{"formula": "Ba2CuO2F", "sg": "R-3m", "case": "-1% biaxial strain in the (0001) plane", "xc": "r2SCAN+D3(BJ)-ATM", "elastic strain energy [meV per atom]": 0.924, "mean biaxial stress (tension positive) [GPa]": -0.704}
{"formula": "ordered InAs0.25P0.25Sb0.5", "sg": "I-4", "case": "+1% uniaxial strain parallel to [001]", "xc": "r2SCAN", "elastic strain energy [meV per atom]": 0.458, "uniaxial stress (+ tensile, − compressive) [GPa]": 0.479}
{"formula": "LiCaCoH6", "sg": "F-43m", "case": "-1% (110) biaxial strain", "xc": "MACE-MPA-0 (machine-learned potential)", "elastic strain energy [meV per atom]": 0.531, "mean biaxial stress (tension positive) [GPa]": -0.989}
{"formula": "FePt2Ni", "sg": "P4/mmm", "case": "-0.75% uniaxial strain parallel to [001]", "xc": "EAM (force field)", "elastic strain energy [meV per atom]": 0.123, "uniaxial stress (+ tensile, − compressive) [GPa]": -0.403}
{"formula": "InGaTe", "sg": "P3m1", "case": "+2% uniaxial strain parallel to [0001]", "xc": "PET-OMAD-S (machine-learned potential)", "elastic strain energy [meV per atom]": 0.850, "uniaxial stress (+ tensile, − compressive) [GPa]": 0.495}
{"formula": "Cd3Hg2S5", "sg": "R3m", "case": "-3% uniaxial strain along [0001], other dimensions held", "xc": "r2SCAN+D3(BJ)", "elastic strain energy [meV per atom]": 6.632, "uniaxial stress (+ tensile, − compressive) [GPa]": -2.804}
{"formula": "Pb2SnS2Te", "sg": "P-3m1", "case": "+2.4% [0001] uniaxial strain, lateral dimensions fixed", "xc": "PBEsol", "elastic strain energy [meV per atom]": 3.458, "uniaxial stress (+ tensile, − compressive) [GPa]": 1.774}
{"formula": "NbZr2C", "sg": "Cmcm", "case": "+1% biaxial strain in the (010) plane", "xc": "PET-OMat-S (machine-learned potential)", "elastic strain energy [meV per atom]": 2.695, "mean biaxial stress (tension positive) [GPa]": 2.475}
{"formula": "lead(II) metasilicate", "sg": "Pm-3m", "case": "under biaxial strain of -4.5% in the (001) plane, other dimensions fixed", "xc": "BLYP", "elastic strain energy [meV per atom]": 62.73, "mean biaxial stress (tension positive) [GPa]": -22.94}
{"formula": "CaMgSe2", "sg": "P4/mmm", "case": "under biaxial strain of -1.5% in the (100) plane, other dimensions fixed", "xc": "optB88-vdW", "elastic strain energy [meV per atom]": 4.642, "mean biaxial stress (tension positive) [GPa]": -2.110}
{"formula": "BeHgZnS3", "sg": "Imm2", "case": "+0.75% (100) biaxial strain", "xc": "PBEsol", "elastic strain energy [meV per atom]": 0.945, "mean biaxial stress (tension positive) [GPa]": 1.052}
{"formula": "wurtzite magnesium selenide", "sg": "P6_3mc", "case": "+1.5% [11-20] uniaxial strain, lateral dimensions fixed", "xc": "r2SCAN", "elastic strain energy [meV per atom]": 1.329, "uniaxial stress (+ tensile, − compressive) [GPa]": 1.107}